Computed values

LiI in Fm-3m, (001) surface, 11.8 Å film
functional: PBEsol
average nearest-neighbor distance: 2.849 angstrom
distance between the top and bottom atomic planes of the slab: 9.094 angstrom
shortest interatomic contact: 2.799 angstrom

MoReS4 in Cc, sheet, 2 layers
functional: r2SCAN+D3(BJ)
average nearest-neighbor distance: 2.376 angstrom
separation of the outermost nuclei along the surface normal: 9.386 angstrom
average spacing between neighboring layers: 6.161 angstrom

VSnS3Se in P2_1/m, No. 11, isolated sheet, 2 layers thick
functional: PBE+D3(BJ)
average nearest-neighbor distance: 2.420 angstrom
separation of the outermost nuclei along the surface normal: 8.756 angstrom
average spacing between neighboring layers: 5.556 angstrom

Sc3InN4 (11-20) surface in R-3m, No. 166, d_slab = 8.1 Å
functional: PBE
average nearest-neighbor distance: 2.157 angstrom
distance between the top and bottom atomic planes of the slab: 6.630 angstrom
shortest interatomic contact: 2.060 angstrom

Ag3Sb (100) surface in Pmmn, No. 59, d_slab = 9.8 Å
functional: PBE
average nearest-neighbor distance: 2.943 angstrom
distance between the top and bottom atomic planes of the slab: 7.397 angstrom
shortest interatomic contact: 2.917 angstrom

Mn2SSe (11-20) surface in P3m1, No. 156, d_slab = 4.0 Å
functional: PBEsol
remark: not the ground state
average nearest-neighbor distance: 2.367 angstrom
distance between the top and bottom atomic planes of the slab: 2.533 angstrom
shortest interatomic contact: 2.335 angstrom

TiNb2CN2 in I4mm, (110) surface, 4.4 Å film
functional: PBE
average nearest-neighbor distance: 2.094 angstrom
distance between the top and bottom atomic planes of the slab: 2.530 angstrom
shortest interatomic contact: 2.008 angstrom

WMo (010) surface in Cmmm, No. 65, d_slab = 6.7 Å
functional: PBEsol
average nearest-neighbor distance: 2.660 angstrom
distance between the top and bottom atomic planes of the slab: 4.301 angstrom
shortest interatomic contact: 2.658 angstrom

Pb6S5Se in C2/m, (100) surface, 12.6 Å film
functional: PBEsol
average nearest-neighbor distance: 2.763 angstrom
distance between the top and bottom atomic planes of the slab: 10.55 angstrom
shortest interatomic contact: 2.728 angstrom

ScCu2PS2 in I4/mmm, (100) surface, 5.5 Å film
functional: PBEsol
average nearest-neighbor distance: 2.284 angstrom
distance between the top and bottom atomic planes of the slab: 5.373 angstrom
shortest interatomic contact: 2.172 angstrom

cubic CoGe (001) surface, d_slab = 13.9 Å
functional: PBE
average nearest-neighbor distance: 2.375 angstrom
distance between the top and bottom atomic planes of the slab: 12.54 angstrom
shortest interatomic contact: 2.328 angstrom

zinc-blende CdTe (110) surface in F-43m, No. 216, d_slab = 11.7 Å
functional: PBE
average nearest-neighbor distance: 2.827 angstrom
distance between the top and bottom atomic planes of the slab: 9.781 angstrom
shortest interatomic contact: 2.804 angstrom

MoW2S6 in Cm, No. 8, isolated sheet, layer number N = 1
functional: r2SCAN+D3(BJ)
average nearest-neighbor distance: 2.404 angstrom
separation of the outermost nuclei along the surface normal: 3.118 angstrom
a-axis length: 5.496 angstrom

wurtzite ZnS in P63mc, (11-20) surface, 7.7 Å film
functional: PBE
average nearest-neighbor distance: 2.290 angstrom
distance between the top and bottom atomic planes of the slab: 6.020 angstrom
shortest interatomic contact: 2.263 angstrom

CsRbO2 in Imm2, (100) surface, 6.3 Å film
functional: r2SCAN
average nearest-neighbor distance: 2.183 angstrom
distance between the top and bottom atomic planes of the slab: 4.327 angstrom
shortest interatomic contact: 1.499 angstrom

NiFe (100) surface in C2/m, No. 12, d_slab = 12.2 Å
functional: PBEsol
average nearest-neighbor distance: 2.440 angstrom
distance between the top and bottom atomic planes of the slab: 10.11 angstrom
shortest interatomic contact: 2.417 angstrom